Computed values

| crystal | space group | system | functional | cell length a [Å] | unit-cell edge length b [Å] | unit cell dimension c [Å] | volumetric mass density [g cm⁻³] | mean nearest-neighbor separation [Å] | shortest Ti nearest-neighbour distance [Å] | lab value |
|---|---|---|---|---|---|---|---|---|---|---|
| HfTiO4 | No. 12 | +4.5% biaxial strain in the (001) plane | DFT-PBEsol | 13.21 | 4.037 | 6.611 | 5.746 | 1.940 | 1.738 | unstrained HfTiO4 (Pbcn): density 7.21 g/cm³ |